Compound, Space group, Theory, Remark, Formation energy per atom [eV per atom]
Rb2Te5, C2/m, vdW-DF3-opt1, doubtful: it includes the strain energy of another functional's geometry, -0.54